Calculated properties

Crystal & Symmetry & Theory & Result \\
\hline
Ca$_{4}$Pt$_{2}$Zn$_{3}$ & C2/m & r2SCAN meta-GGA & Ca-3d N(E$_{F}$) per eV per Ca atom 0.46; Pt-5d N(E$_{F}$) per eV per Pt atom 0.12; Zn-3d N(E$_{F}$) per eV per Zn atom 0.006 \\
LaMgPt$_{2}$Ga$_{2}$ & P-3m1 & r2SCAN meta-GGA & reflectance (λ = 450 nm) 39 %; reflectance (λ = 550 nm) 46 %; reflectance (λ = 633 nm) 57 %; reflectance (λ = 650 nm) 58 % \\
Ga$_{2}$SeS$_{2}$ & Cc & r2SCAN meta-GGA & electron effective mass m$_{n}$* (density of states) 0.26 m_e; effective density of states for electrons at room temperature 3.3e+18 cm⁻³; energy offset of the second conduction band from the first 0.50 eV; valence-band hole effective mass 1.2 m_e; valence band DOS mass 2.7 m_e; effective density of states for holes at room temperature 1.1e+20 cm⁻³ \\
FeV$_{2}$S$_{4}$ & C2/m & r2SCAN meta-GGA & D(E$_{F}$) 0.16 per eV per atom \\
SrCaAl$_{2}$Si$_{2}$ & P-3m1 & r2SCAN meta-GGA & interband ε$_{2}$ at 0.5 eV 1.5; interband ε$_{2}$ at 0.75 eV 7.4; interband ε$_{2}$ at 1 eV 18; interband ε$_{2}$ at 1.25 eV 11; interband ε$_{2}$ at 1.5 eV 4.3; interband ε$_{2}$ at 2 eV 4.8 \\
ZnAl$_{2}$SeS$_{3}$ & P1 & r2SCAN meta-GGA & C$_{24}$ -3.6 GPa; C$_{25}$ -0.4 GPa; C$_{26}$ 1.1 GPa; C$_{34}$ -3.4 GPa; C$_{35}$ -2.9 GPa; C$_{36}$ 0.2 GPa \\
C14H11F2N3S & P-1 & r²SCAN+rVV10 & electron effective mass m$_{e}$* along the a direction 3.0 m_e; electron effective mass at 6° from the c axis 15 m_e \\
VIr & Cmmm & r2SCAN meta-GGA & formation enthalpy -0.59 eV/atom \\
BaHgF$_{6}$ & R-3m & HSE06 hybrid DFT & largest absolute integrated magnetization in any Hg atomic sphere 0.59 μ_B; largest absolute integrated magnetization in any F atomic sphere 0.23 μ_B \\
YAgOSe & P4/nmm & r2SCAN meta-GGA & V$_{zz}$(Ag) -1.86 ×10²¹ V/m²; Ag-site field-gradient asymmetry parameter 0.00; V$_{zz}$(Y) 8.75 ×10²¹ V/m²; Y-site field-gradient asymmetry parameter 0.00; V$_{zz}$(O) 0.41 ×10²¹ V/m²; O-site field-gradient asymmetry parameter 0.00 \\
BaIn$_{2}$Te$_{4}$ & P4/nbm & r²SCAN+rVV10 & m$_{n}$* parallel to the (001) plane 0.35 m_e; electron effective mass along [001] 0.18 m_e \\
BaCuMgF$_{7}$ & P2$_{1}$/c & r2SCAN meta-GGA & band-gap shift per unit pressure -16.2 meV/GPa; theoretical band gap volume deformation potential 1.07 eV; theoretical dE_g^dir/d ln V 1.10 eV; slope of ln(magnetic moment) vs. ln(volume) 0.03; bulk modulus 66.4 GPa \\